Computed values

rVV10 run on Co-Pt-Al compound CoPtAl2 (space group #4) finished: net magnetization = 0.19 Bohr magnetons per atom
r²SCAN run on Ag2AlBS4 (space group #82) finished: lowest q = 0 optical phonon frequency ν_opt (minus sign if imaginary) = 37.35 cm-1, average high-frequency dielectric constant = 6.058, directionally averaged long-wavelength refractive index = 2.461, birefringence (n_e − n_o) = -0.098